Computed values

Au4Cu3Mn2 (#12); r2SCAN; logarithmic volume derivative of the magnetic moment: 0.28; inverse volume compressibility: 140 GPa
PtRu2La4 (#9); r2SCAN; D(EF) with spin-orbit interaction: 0.64 per eV per atom; cohesion energy calculated with SO coupling: 5.19 eV per atom
AuPt3Ca2Ge4 (#115); r2SCAN; per-atom electron population of the occupied Pt(5d) states: 9.0; occupied Pt 5d band center relative to the Fermi level: -3.92 eV; per-atom electron population of the occupied Au(5d) states: 9.6; occupied Au 5d band center relative to the Fermi level: -5.39 eV; per-atom electron population of the occupied Ge(4s) states: 1.5; occupied Ge 4s band center relative to the Fermi level: -9.14 eV
delta-PbCsI3; r2SCAN+rVV10; NN Pb–I separation: 3.08 Å; NN Cs–I separation: 3.87 Å
Y2CuPdO6 (P21/c); r2SCAN shifted to the HSE06 gap; calculated absorption onset energy minus bandgap: 0.28 eV; threshold energy for direct absorption of 10 per micrometer: 2.31 eV; direct absorption coefficient at 589 nm: 0.00 per μm; limiting efficiency of a 0.5-micrometre-thick solar cell based on the direct absorption spectrum: 15.0 %
Sb3SeBr4Cl3 (P3m1); r2SCAN+rVV10; antimony electric field gradient (Vzz): -15.9 ×10²¹ V/m²; (Vxx − Vyy)/Vzz at the Sb site: 0.05; modulus of the antimony nuclear quadrupole coupling e²Qq/h: 209 MHz; highest nuclear quadrupole resonance frequency of antimony: 62.6 MHz; selenium electric field gradient (Vzz): -0.47 ×10²¹ V/m²; (Vxx − Vyy)/Vzz at the Se site: 0.00
LiAu2Zn2 (C2/m); r2SCAN; abs. cross section per particle volume (small sphere in water, 400–700 nm): 16 μm²/μm³; abs. cross section per particle volume (small sphere in water, 700–1350 nm): 2.7 μm²/μm³
AgPd7Se2 (#139); r2SCAN; abs. cross section per particle volume (small sphere in water, 400–700 nm): 18 μm²/μm³; abs. cross section per particle volume (small sphere in water, 700–1350 nm): 5.5 μm²/μm³